Simulation summary

Pt₄Sr₃Ge₂ (C2/m) was studied in DFT (r2SCAN), where its elastic stiffness constant C44 equals 31.4 GPa, its elastic stiffness constant C55 equals 23.0 GPa, its elastic stiffness constant C66 equals 13.7 GPa, its elastic stiffness constant C15 equals -6.3 GPa, its elastic stiffness constant C25 equals -14.7 GPa and its elastic stiffness constant C35 equals 4.7 GPa.
BSF (Amm2) was studied in r2SCAN+rVV10 shifted to the HSE06 gap, where its real part of the refractive index for E ∥ a at 589 nm equals 2.31, its refractive index n_b at 589 nm equals 1.60 and its refractive index n_c at 589 nm equals 1.76.
Within DFT (r2SCAN), RuZnCuO₄ (Imma) is found to have an E_f of -1.15 eV atom⁻¹.
MoTeS (R3m) was studied in r2SCAN+rVV10, where its V_zz at the S nucleus equals -4.76 ×10²¹ V/m², its quadrupole asymmetry parameter for sulfur equals 0.00, its size of the S NMR quadrupolar coupling C_Q equals 7.98 MHz and its S NQR frequency ν_NQR (highest line) equals 3.99 MHz.
In₂Cd₂HgBr₆ (P2/m) was studied in r2SCAN+rVV10, where its interband ε_2 at 3 eV equals 1.7 and its interband ε_2 at 5 eV equals 6.1.
Pt₂RuSc₃ (P4/mmm) was studied in DFT (r2SCAN) (remark: metallic, and in good metals electrons carry most of the heat), where its electronic thermal conductivity LσT at room temperature (Wiedemann–Franz) equals 93 W/m·K, its B/G ratio equals 2.39, its longitudinal sound velocity v_L equals 4.88 km s⁻¹, its transverse acoustic velocity equals 2.53 km s⁻¹, its average elastic wave velocity v_m equals 2.83 km s⁻¹, its T_Debye equals 327 K and its theoretical minimum κ_L equals 0.83 W/m·K.
Sn₂AuLa₆ (P-62m) was studied in DFT (r2SCAN), where its density of electronic states at ε_F equals 0.73 per eV per atom.
ZnPt₈B₂ (C2/m) was studied in DFT (r2SCAN), where its plasma frequency equals 3.93 eV, its rms Fermi velocity ⟨v_F²⟩^(1/2) equals 4.38 ×10⁵ m/s, its λ × ρ_0 equals 15.6 ×10⁻¹⁶ Ω m², its minimum plasma frequency equals 3.75 eV, its maximum plasma frequency equals 4.06 eV and its product of resistivity and electron mean free path along the most favourable axis equals 14.4 ×10⁻¹⁶ Ω m².